Computed values

DFT (r2SCAN) gives Ca₂Ru₅Ga₉ in I4/mmm a V/N of 16 Å³ per atom.

r²SCAN+U gives Ti₇W₆O₃₀ in P1 a 44 component of the elastic stiffness tensor in Voigt notation of 63.8 GPa, a 55 component of the elastic stiffness tensor in Voigt notation of 67.8 GPa, a 66 component of the elastic stiffness tensor in Voigt notation of 57.3 GPa, a 14 component of the elastic stiffness tensor in Voigt notation of 4.0 GPa, a 15 component of the elastic stiffness tensor in Voigt notation of -2.9 GPa and a 16 component of the elastic stiffness tensor in Voigt notation of 0.9 GPa.